First-principles data

Compound	Symmetry	Case	Method	Result
strontium osmium oxide (SrOs2O6)	P-31m, no. 162	-	PBEsol	volume 13.7 Å³ per atom
Zn4Hg2S5Se	R3m, no. 160	+2% biaxial strain parallel to (0001), zero out-of-plane strain	r2SCAN+D3(BJ)+SOC	computed band gap 0.87 eV